Calculated properties

Crystal, Symmetry, Case, Theory, Remark, Magnetization M [μ_B/atom]
FePd2Cu, I4/mmm, -, DFT-LDA, -, 0.92
CeAu4Zn2, I4/mmm, -, DFT (PBEsol), -, 0.08
Nb2VIr5, Amm2, -, DFT (PBEsol), -, 0.08
YMn2Ga4(101) surface, I4/mmm, film 12.1 angstroms in thickness, HSEsol, -, 1.07
SrMnTeO6, P312, "(11-20) surface, 5.1 Å film", HSE12, -, 0.33
Sr2NiO3Cl(100) surface, P4/nmm, film 7.6 angstroms in thickness, DFT (PBEsol), -, 0.15
Fe4Ni, -, "film, in (10-11) orientation,, thickness ≈ 8 Å, indexed as {733} in the underlying cubic cell, Mn substituted for the outermost Fe", GAM, -, 2.50
PdNi2(100) surface, Immm, film 6.5 angstroms in thickness, DFT (r2SCAN), -, 0.68
Pt7Ni4(100) surface, P-1, film 4.5 angstroms in thickness, DFT (PBEsol), -, 0.33
MnOF2, P21/c, "(010) surface, 7.4 Å film", hybrid DFT (HSE06), -, 1.00
Cu2V2O7, Fdd2, "(010) surface, 5.1 Å film", WC, not the ground state, 0.17
MoTlOCl4, C2, -, HSE12s, -, 0.14
Fe2CoAuN, P4/mmm, -, DFT (r2SCAN), -, 1.43
Co3Si, Cmcm, "(001) surface, 3.6 Å film", DFT (r2SCAN), -, 1.32
Mg4Mn3CdS4Te4, Cm, -, DFT (r2SCAN), -, 0.94
CaIrO4, P21/c, -, DFT (r2SCAN), -, 0.17